Calculated properties

When Cu3ZnPo4 (I-42m) is calculated with r2SCAN+rVV10, the E_f is 0.09 eV/atom.